At the r2SCAN+rVV10 level, tetragonal Nb3B2 (P4/mbm) shows an electronic DOS in a window of about ±0.2 eV centered on the Fermi energy of 0.262 states/eV per atom.
According to r2SCAN+D3(BJ), a sheet of Sb3GaSe4Te2 (remark: doubtful) has an E_vac − E_VBM of 4.88 eV.
At the DFT-r2SCAN level, the orthorhombic ordered MnGa0.5Al0.5(110) surface (Pmmm) (t_film = 6.5 Å) shows a workfunction of 4.65 eV.
According to DFT-PBEsol, tetragonal Ti2Rh5Cu2Al5 (P4mm) has an electronic DOS in a window of about ±0.4 eV centered on the Fermi energy of 0.496 states/eV per atom and a spin polarization near the Fermi level of 1.47 %.
At the DFT-PBEsol level, the B2 RuTi(110) surface (Pm-3m) (t_film = 17.2 Å) shows an electronic DOS in a window of about ±0.2 eV centered on the Fermi energy of 0.499 states/eV per atom.
According to RPBE, cubic Ni3In (Pm-3m) has a net magnetic moment μ of 0.18 Bohr magnetons per atom.
According to DFT-PBEsol, the (001) face of open-framework silicon (Si24) (H-capped slab of thickness 19.1 Å) has an E_vac − E_VBM of 4.38 eV.
According to PW91, orthorhombic Ti4Ta2NbVSi8 (Cmmm) (remark: doubtful: it includes the strain energy of another functional's geometry) has a ΔE_mix vs. Pmm2 Ti2TaVSi4 and Pmm2 Ti2TaNbSi4 of 2.111 meV per atom.
At the DFT (LDA) level, the (110) surface of zircon-type ScAsO4 (I41/amd) (9.7 Å film) shows a calculated minimum direct energy gap of 2.941 eV.
According to PBEsol+D3, the 2H-copper indium oxide(11-20) surface (P63/mmc) (t_film = 5.0 Å) (remark: doubtful: it includes the strain energy of another functional's geometry) has a specific surface energy of 1.30 J m-2.
According to DFT-r2SCAN, the scheelite-type NaO4I(001) surface (t_film = 8.5 Å) has a calculated band gap of 2.94 eV.
According to DFT-PBE, rhombohedral GaVC2 (R3m) has a unit-cell edge length a of 3.315 Å and a unit cell dimension c of 15.68 Å.